Computed values

1. Fe2 Ni1 Se4 [No. 12], (001)-plane biaxial strain: -1.5%: r2SCAN meta-GGA (remark: doubtful) unit cell dimension c 6.276 Å, density 6.647 g cm⁻³, average distance from each atom to its closest neighbor 2.452 Å, shortest bond length from Fe to its first coordination sphere 2.427 Å, longest Fe–neighbour distance in the first coordination sphere 3.015 Å